DFT results

cubic scandium trialuminide in Pm-3m, cubic, S trapped at a vacancy of Sc by r2SCAN meta-GGA (remark: not checked against measurements) -> base-10 logarithm of the number of vacancies per host atom needed to bind half of the sulfur atoms at 100 °C -24.4, base-10 logarithm of the number of vacancies per host atom needed to bind half of the sulfur atoms at 400 °C -13.7, base-10 logarithm of the number of vacancies per host atom needed to bind half of the sulfur atoms at 800 °C -8.7